Relaxed structures from a DFT study of the gas-phase silylation Ir(EtCp)(CO)2 + SiH4 → Ir(SiH3)(CO)2 + EtCpH; EtCpH: 1-ethylcyclopentadiene

They can include metastable forms and fragments. Learned potentials proposed many of the starting structures.

The products' complex (9 C, 13 H, 1 Ir, 2 O and 1 Si atoms, singlet), relaxed in ωB97X-D3(BJ):
26
pbc="F F F"
Ir 0.571 0.944 -0.761
C -1.059 -2.428 0.095
H -1.186 -3.52 0.041
H -1.231 -2.015 -0.912
H -1.846 -2.03 0.753
C 0.333 -2.062 0.604
H 1.097 -2.461 -0.086
H 0.51 -2.555 1.579
C 0.558 -0.581 0.782
C -0.223 0.265 1.791
H 0.018 0.032 2.85
C 0.337 1.596 1.293
H -0.041 2.568 1.616
C 1.753 1.383 1.027
H 2.546 2.132 1.017
C 1.894 0.009 0.708
H 2.817 -0.495 0.415
C 0.741 2.605 -1.708
O 0.776 3.617 -2.235
C 0.869 -0.145 -2.298
O 0.983 -0.859 -3.183
Si -1.79 0.947 -1.177
H -2.612 0.547 0.002
H -1.308 0.189 1.651
H -2.303 2.291 -1.582
H -2.204 0.028 -2.281

An intermediate (9 C, 13 H, 1 Ir, 2 O and 1 Si atoms, singlet), relaxed in ωB97X-D3(BJ):
26
pbc="F F F"
Ir 0.557 1.662 0.559
C -0.242 -3.04 -1.136
H 0.833 -2.986 -0.901
H -0.71 -3.73 -0.416
H -0.346 -3.48 -2.14
C -0.89 -1.66 -1.078
H -0.439 -0.996 -1.837
H -1.957 -1.731 -1.358
C -0.802 -0.982 0.259
C -0.273 -1.482 1.436
H 0.221 -2.446 1.56
C -0.355 -0.463 2.441
H 0.005 -0.553 3.469
C -1.023 0.653 1.916
H -1.44 1.477 2.495
C -1.237 0.399 0.499
H -2.038 0.86 -0.085
C 1.833 0.162 0.338
O 2.61 -0.635 0.114
C 1.863 3 0.798
O 2.613 3.852 0.927
Si 0.451 2.228 -1.702
H -0.5 2.887 0.573
H 1.235 1.251 -2.516
H -0.953 2.171 -2.193
H 0.982 3.582 -2.02
